DFT results

Within DFT (r2SCAN), Ta₆PdTe (P2₁/m) is found to have a net moment of 0.0 μB per atom.